Simulation summary

HSE run on tetragonal Ba2TeH2(100) surface in I4/mmm, thickness t = 13.0 Å finished: surface energy per unit area = 0.74 J/m²
HISS run on tetragonal RaFAt(101) surface in P4/nmm, thickness t = 8.3 Å (remark: doubtful: it includes the strain energy of another functional's geometry) finished: surface energy per unit area = 0.32 J/m²
r²SCAN run on Po in Pm-3m, (110) surface, 11.7 Å film finished: surface energy per unit area = 0.29 J/m²
EAM (force field) run on trigonal Ag2Cu7(11-20) surface in P-31m, thickness t = 9.1 Å finished: surface energy per unit area = 1.39 J/m²
PET-OMAD-S+D3(BJ) (machine-learned potential) run on orthorhombic NaAgN2O4(100) surface in Fdd2, thickness t = 7.7 Å finished: surface energy per unit area = 0.27 J/m²
vdW-DF3-opt1 run on orthorhombic CaYCu2Ga4(110) surface in Amm2, thickness t = 8.9 Å (remark: doubtful: it includes the strain energy of another functional's geometry) finished: surface energy per unit area = 1.40 J/m²
LDA run on monoclinic RbO2F2(100) surface in C2/m, thickness t = 10.0 Å (remark: doubtful: it includes the strain energy of another functional's geometry) finished: surface energy per unit area = 0.07 J/m²
GGA-PBEsol run on tetragonal Ru2PtGa3(101) surface in P4/mmm, thickness t = 8.6 Å finished: surface energy per unit area = 2.22 J/m²
r²SCAN run on tetragonal Hf2In4Ga(100) surface in P4/mbm, thickness t = 15.0 Å finished: surface energy per unit area = 1.37 J/m²
optB88-vdW run on cubic LiCu2Si(110) surface in Fm-3m, thickness t = 4.0 Å (remark: doubtful: it includes the strain energy of another functional's geometry) finished: surface energy per unit area = 1.12 J/m²
HSE run on trigonal Si4CGe3(11-20) surface in P3m1, thickness t = 3.7 Å (remark: doubtful: it includes the strain energy of another functional's geometry) finished: surface energy per unit area = 0.58 J/m²
PET-OMAD-S (machine-learned potential) run on Mg2C in Fm-3m, (110) surface, 7.7 Å film finished: surface energy per unit area = 1.37 J/m²
PET-MAD-S 1.6 (machine-learned potential) run on orthorhombic Li9BiSb2(001) surface in Immm, thickness t = 13.9 Å finished: surface energy per unit area = 0.58 J/m²
HSE run on LaO3 in Cmcm, (001) surface, 10.4 Å film (remark: doubtful: it includes the strain energy of another functional's geometry) finished: surface energy per unit area = 0.58 J/m²
r²SCAN+SOC run on tetragonal TaV5W4(101) surface in P4/mmm, thickness t = 9.0 Å (remark: doubtful: it includes the strain energy of another functional's geometry) finished: surface energy per unit area = 3.38 J/m²
r²SCAN run on orthorhombic SrSnS2(010) surface in Pmn21, thickness t = 11.8 Å finished: surface energy per unit area = 0.40 J/m²
r²SCAN+rVV10 run on tetragonal Y2NBi(100) surface in P4/nmm, thickness t = 9.0 Å finished: surface energy per unit area = 1.24 J/m²
PET-OMat-S (machine-learned potential) run on tetragonal Zr2FeSi2(100) surface in P4/mbm, thickness t = 6.1 Å finished: surface energy per unit area = 2.07 J/m²
rMS-RPBEl run on tetragonal HfCuSiAs(100) surface in P4/nmm, thickness t = 3.6 Å (remark: doubtful: it includes the strain energy of another functional's geometry) finished: surface energy per unit area = 1.43 J/m²
r²SCAN run on rhombohedral LaRh2NiGa4(10-10) surface in R-3m, thickness t = 3.6 Å finished: surface energy per unit area = 1.42 J/m²
r²SCAN run on tetragonal SrCuPtGe2(100) surface in I-4m2, thickness t = 6.4 Å finished: surface energy per unit area = 0.97 J/m²
PET-OMat-S (machine-learned potential) run on trigonal NiAgCu2In2(11-20) surface in P3m1, thickness t = 6.6 Å (remark: doubtful: the cell's symmetry or starting geometry may have kept it from a lower structure) finished: surface energy per unit area = 0.86 J/m²
BEEF-vdW run on Zr6MoRh in I4/mmm, (100) surface, 11.6 Å film (remark: doubtful: it includes the strain energy of another functional's geometry) finished: surface energy per unit area = 1.67 J/m²
HSE run on rhombohedral ZnAlAsS(11-20) surface in R3m, thickness t = 7.8 Å finished: surface energy per unit area = 0.60 J/m²
r²SCAN run on tetragonal HfTaN(100) surface in P4/nmm, thickness t = 6.5 Å finished: surface energy per unit area = 2.68 J/m²
vdW-DF2 run on NbCoGe in Pnma, (010) surface, 7.4 Å film (remark: doubtful: it includes the strain energy of another functional's geometry) finished: surface energy per unit area = 1.75 J/m²
LDA run on monoclinic InGa2P3(100) surface in C2/m, thickness t = 17.9 Å (remark: doubtful: it includes the strain energy of another functional's geometry) finished: surface energy per unit area = 0.94 J/m²
r²SCAN run on RhPtPd2Ga2 in Pmc21, (110) surface, 10.8 Å film finished: surface energy per unit area = 1.83 J/m²
PET-OMat-S (machine-learned potential) run on orthorhombic CoIn2(010) surface in Fddd, thickness t = 4.7 Å finished: surface energy per unit area = 0.77 J/m²
GGA-PBEsol run on CaCu4Zn4 in I4/m, (101) surface, 11.4 Å film finished: surface energy per unit area = 1.30 J/m²
PET-MAD-S 1.6+D3(BJ) (machine-learned potential) run on tetragonal K2PtH4(100) surface in P42/mnm, thickness t = 13.9 Å finished: surface energy per unit area = 0.35 J/m²
GGA-PBEsol run on tetragonal U2Cu4As5(101) surface in I4/mmm, thickness t = 7.8 Å finished: surface energy per unit area = 1.07 J/m²